Simulation summary

DFT (LDA) predicts that Ba2 O1 S1 (No. 123) (remark: doubtful: the cell and its end members may not have kept one structure) has a ΔH_mix relative to BaS (Fm-3m) and BaO (Fm-3m) of 230.0 meV per atom.